Computed values

Formula, Symmetry, Case, Functional, Density of electronic states g(E) within roughly 0.4 eV on either side of the Fermi level [states/eV per atom]
Ti4Al3, "Cmmm, No. 65", "neutral Al vacancy, 28-site supercell", WC, 0.795